DFT results

Calculations on hydrogen at an interstitial site in beta-Si3N4 (charge state +1) with r2SCAN yield an interatomic distance r between H and its 4th–6th closest Si atoms of 2.45 Å, a bond-stretching force constant k between H and its 4th through 6th closest Si atoms of 2.2 eV/Å², a H–N distance (3rd to 5th nearest N atoms) of 2.46 Å and a H–N bond-stretching force constant k (3rd–5th closest N atoms) of -0.2 eV/Å². Calculations on H on C's site in 3C-SiC (F-43m) (charge +1, H relaxed off the site, like an interstitial beside a vacancy) with r2SCAN yield a distance r(H–Si) to the 2 nearest Si atoms adjacent to H or to its site before relaxation of 1.64 Å, a H–Si stretching force constant for the 2 nearest Si atoms among the neighbors of H and of its initial site of 1.7 eV/Å², an interatomic distance between H and the 3rd through 4th nearest of the silicon atoms neighboring it or its unrelaxed position of 2.65 Å and a k_stretch(H–Si) for the 3rd–4th closest Si to H among those adjacent to it or to its initial site of 0.8 eV/Å².